crystal	case	theory	remark	result
the reaction HCOOH* → CHOH* + O* on Mo(321) precovered with 9.0 CO per nm²	1.11 nm² cell	RPBE//rev-vdW-DF2	the layer has a lower arrangement that the search missed; the barrier may be too high, as the path starts above the reactants' lowest state; the layer rearranges into a higher form than its reference, and a lower one may exist; the search may have missed a lower arrangement of the layer; any barrier to entering the layer is left out	transition-state energy relative to the gas-phase reactant 0.26 eV
reaction Ru(Me-amd)2(CO)2* → Ru(Me-amd)2(CO)* + CO* on Ru(10-15) precovered with 5.9 CH3 per nm²	1.69 nm² cell, Me-amd: N,N'-dimethylacetamidinate	r2SCAN+rVV10//rev-vdW-DF2	the same calculation in rev-vdW-DF2 missed its lab check on clean surfaces' barriers; the saddle has no imaginary mode on a rigid slab; the layer rearranges into a higher form than its reference, and a lower one may exist; the search may have missed a lower arrangement of the layer	transition-state energy relative to the gas-phase reactant -2.12 eV; difference in gas-referenced transition-state energy between the covered and clean surfaces (covered − clean) 3.78 eV
the reaction Rh(cod)(Cp)* → Rh(Cp)* + cod* on Rh(211) precovered with 1.1 (Cp) per nm²	1.78 nm² cell, cod: 1,5-cyclooctadiene	rev-vdW-DF2	this method missed its lab check on clean surfaces' barriers; DFT didn't follow the whole path	transition-state energy relative to the gas-phase reactant -2.04 eV
reaction Ir(CH2CHCHCH2)(Cp)* → Ir(CH2CHCHCH2)* + (Cp)* on Ir(211) precovered with 7.7 NH per nm²	cell cross-section 1.82 nm^2	rev-vdW-DF2	this method missed its lab check on clean surfaces' barriers; any barrier to entering the layer is left out	transition-state energy relative to the gas-phase reactant -0.79 eV